Simulation summary

CsCO₃ (R3̄c), neutral Cs-site vacancy (V_Cs), 40 atoms/cell by r2SCAN meta-GGA (remark: doubtful: the moment doesn't fit the electron count, so bands are partly filled on this k-mesh) => net spin magnetization integrated over the cell 3.265 μB, largest local magnetic moment (spin contribution) 0.246 μB
ordered W₀.₂₅Mo₀.₇₅S₁.₅Te₀.₅ (P6̄m2), Fe at the Mo position (Fe_Mo) (next to 6 S), 1 in every 9 substituted by DFT-LDA (remark: doubtful: the moment doesn't fit the electron count, so bands are partly filled on this k-mesh) => net spin magnetization integrated over the cell 2.204 μB, largest local magnetic moment (spin contribution) 1.984 μB
SO3 (P21/c), Cu substituting for S, 12.5% Cu by rVV10 (remark: doubtful: the cell isn't fully relaxed) => net spin magnetization integrated over the cell 3 μB, largest local magnetic moment (spin contribution) 0.985 μB
ordered In₀.₆₂₅Ga₀.₃₇₅P₀.₇₅As₀.₂₅ (Pm), neutral P-site vacancy (V_P) (site 5 of 6), 32 atoms/cell by r²SCAN+D3(BJ) (remark: doubtful) => net spin magnetization integrated over the cell 0.333 μB, largest local magnetic moment (spin contribution) 0.037 μB